We ran HSE on GeBi4S7 (Cm) and found that its calculated smallest direct gap is 1.336 eV. Measurements on Cu2GeSe3 (Imm2) find a band gap of 0.78 eV (direct). When copper germanium selenide (Cmc2_1) is calculated with N12-SX, the calculated smallest direct gap is 0.871 eV. When Ag2CdGeS2Se2 (Fmm2) is calculated with HSEsol, the calculated smallest direct gap is 1.052 eV. We ran rev-vdW-DF2 on Sn2SSe3 (P-1) and found that its calculated smallest direct gap is 0.306 eV. When NaAgGaBO4 (I-4) is calculated with vdW-DF-cx, the calculated smallest direct gap is 2.332 eV. When CaSb2O6 (P4/mmm) is calculated with r²SCAN, the calculated smallest direct gap is 1.509 eV. Experiment gives AgGaS2 (I-42d) a band gap of 2.7 eV (chalcopyrite, 298 K). When chalcopyrite silver thiogallate (I-42d) is calculated with MN12-SX, the calculated smallest direct gap is 2.175 eV and the hole mass (harmonic mean over directions) is 0.528 m_e. When C4H4Cl2HgN2O (P2_1/c) is calculated with rVV10, the calculated smallest direct gap is 2.916 eV.